According to r²SCAN, NiCoHfSi2 [P4_2/mmc, no. 131] (remark: doubtful: it includes the strain energy of another functional's geometry) has an energy per atom referenced to the P4/nmm atomic arrangement of 4.594 meV per atom.

At the LDA level, TiBrCl [Fddd] (remark: doubtful: it includes the strain energy of another functional's geometry) shows an energy per atom referenced to the P4/nmm atomic arrangement of -1.367 meV per atom.